Calculated properties

zinc-blende GeC [F-43m], -2% biaxial strain in the (001) plane; HSE06@PBE; calculated E<sub>g</sub> (direct) 4.782 eV
monoclinic Sr<sub>6</sub>Ru<sub>2</sub>MnO<sub>12</sub> [C2/m, no. 12]; DFT-r2SCAN; highest spin moment of any atom 3.580 Bohr magnetons
trigonal ordered In<sub>0.5</sub>Ga<sub>0.5</sub>Sb [P3m1, no. 156]; WC (remark: doubtful); single-crystal elastic constant C44 19.26 GPa; isotropic Poisson ratio (VRH) 0.289; Vickers hardness (empirical model) 3.369 GPa; speed of sound (longitudinal, polycrystalline) 3.690 km s⁻¹; speed of sound (shear waves, polycrystal) 2.009 km s⁻¹; Debye temperature from elastic constants 209.8 K
tetragonal WTiO<sub>4</sub> [P-42<sub>1</sub>m, no. 113], +3% biaxial strain in the (001) plane; DFT-PBEsol (remark: doubtful: the average over energy may be far from the value at the Fermi level itself, and can even change the other way); density of states within about 0.4 eV of the Fermi energy 0.441 states/eV per atom
spinel Y<sub>2</sub>CdSe<sub>4</sub> [Fd-3m, no. 227]; DFT-PBEsol; CBM effective mass 0.14 m_0
MnP-type ZrTe; revTPSS; density of states within about 0.2 eV of the Fermi energy 0.380 states/eV per atom
polar orthorhombic HfO<sub>2</sub> [Pca2<sub>1</sub>, no. 29], -2.4% uniaxial strain along [010], other dimensions held; revTPSS; calculated band gap 4.56 eV; vs observed: unstrained HfO2 (amorphous): band gap 5.7 eV (electron energy loss spectroscopy)
NiFe [R-3m]; MS2; density of states within about 0.2 eV of the Fermi energy 0.849 states/eV per atom; mean Fermi velocity ⟨v<sub>F</sub>⟩ 3.789 10⁵ m/s; spin polarization around the Fermi energy -64.40 %; highest spin moment of any atom 2.637 Bohr magnetons; vs observed: Fe0.5Ni0.5 (alloy, Fm-3m): ordered moment 2.6 μB (for Fe, neutron diffraction and magnetometry)
GaBP2 [I212121]; PBE+D3(BJ); CBM effective mass 0.29 m_0
monoclinic ordered TiSe<sub>1.25</sub>Te<sub>0.75</sub> [Pm, no. 6]; optB88-vdW; density of states within about 0.4 eV of the Fermi energy 0.575 states/eV per atom
Pb2TiSnO6 [P4mm], -1% uniaxial strain along [110]; rVV10; volume per atom 14.5 Å^3/atom
trigonal AlBN<sub>2</sub> [P3m1, no. 156]; GW (G0W0@PBE); calculated band gap 5.54 eV